YPd2Sn (Fm-3m) by r2SCAN meta-GGA -> √⟨u²⟩ per Cartesian component for Y at 298 K 0.114 angstrom, √⟨u²⟩ per Cartesian component for Pd at 298 K 0.162 angstrom, √⟨u²⟩ per Cartesian component for Sn at 298 K 0.099 angstrom
K2IrCl5·H2O (Pnma) by r2SCAN meta-GGA -> √⟨u²⟩ per Cartesian component for K at 298 K 0.186 angstrom, √⟨u²⟩ per Cartesian component for Ir at 298 K 0.121 angstrom, √⟨u²⟩ per Cartesian component for O at 298 K 0.152 angstrom, √⟨u²⟩ per Cartesian component for H at 298 K 0.203 angstrom, √⟨u²⟩ per Cartesian component for Cl at 298 K 0.164 angstrom
ZrRu3C (Pm-3m) by r2SCAN meta-GGA -> √⟨u²⟩ per Cartesian component for Zr at 298 K 0.060 angstrom, √⟨u²⟩ per Cartesian component for Ru at 298 K 0.055 angstrom, √⟨u²⟩ per Cartesian component for C at 298 K 0.062 angstrom
AgGeTeO6 (C2/c) by r2SCAN meta-GGA -> √⟨u²⟩ per Cartesian component for Ag at 298 K 0.079 angstrom, √⟨u²⟩ per Cartesian component for Ge at 298 K 0.069 angstrom, √⟨u²⟩ per Cartesian component for Te at 298 K 0.065 angstrom, √⟨u²⟩ per Cartesian component for O at 298 K 0.083 angstrom
Cs2Te2 (Pbam) by r2SCAN+rVV10 -> √⟨u²⟩ per Cartesian component for Cs at 298 K 0.159 angstrom, √⟨u²⟩ per Cartesian component for Te at 298 K 0.150 angstrom
Sr2PN3 (Cmce) by r2SCAN meta-GGA -> √⟨u²⟩ per Cartesian component for Sr at 298 K 0.077 angstrom, √⟨u²⟩ per Cartesian component for P at 298 K 0.058 angstrom, √⟨u²⟩ per Cartesian component for N at 298 K 0.077 angstrom
SrLaCuTe2S (Cmcm) by r2SCAN+rVV10 -> √⟨u²⟩ per Cartesian component for Sr at 298 K 0.113 angstrom, √⟨u²⟩ per Cartesian component for La at 298 K 0.092 angstrom, √⟨u²⟩ per Cartesian component for Cu at 298 K 0.203 angstrom, √⟨u²⟩ per Cartesian component for Te at 298 K 0.097 angstrom, √⟨u²⟩ per Cartesian component for S at 298 K 0.097 angstrom
Ba2CoMoO6 (Fm-3m) by r2SCAN+U -> √⟨u²⟩ per Cartesian component for Ba at 298 K 0.077 angstrom, √⟨u²⟩ per Cartesian component for Co at 298 K 0.070 angstrom, √⟨u²⟩ per Cartesian component for Mo at 298 K 0.058 angstrom, √⟨u²⟩ per Cartesian component for O at 298 K 0.085 angstrom
PrCo(CN)6 (P6_3/mmc) by r2SCAN meta-GGA -> √⟨u²⟩ per Cartesian component for Pr at 298 K 0.091 angstrom, √⟨u²⟩ per Cartesian component for Co at 298 K 0.093 angstrom, √⟨u²⟩ per Cartesian component for C at 298 K 0.132 angstrom, √⟨u²⟩ per Cartesian component for N at 298 K 0.183 angstrom
Mn2V3O8 (C2/m) by r2SCAN+U -> √⟨u²⟩ per Cartesian component for Mn at 298 K 0.083 angstrom, √⟨u²⟩ per Cartesian component for V at 298 K 0.073 angstrom, √⟨u²⟩ per Cartesian component for O at 298 K 0.082 angstrom
BaCa2Se3 (P-3m1) by r2SCAN+rVV10 -> √⟨u²⟩ per Cartesian component for Ba at 298 K 0.096 angstrom, √⟨u²⟩ per Cartesian component for Ca at 298 K 0.098 angstrom, √⟨u²⟩ per Cartesian component for Se at 298 K 0.095 angstrom
Sm4N2S3 (C2/m) by r2SCAN meta-GGA -> √⟨u²⟩ per Cartesian component for Sm at 298 K 0.074 angstrom, √⟨u²⟩ per Cartesian component for N at 298 K 0.081 angstrom, √⟨u²⟩ per Cartesian component for S at 298 K 0.090 angstrom